Cs2CdSe2O6 [R-3m], +1.5% equibiaxial strain in (10-10), other strain components zero / DFT (LDA) / CBM effective mass: 0.60 mₑ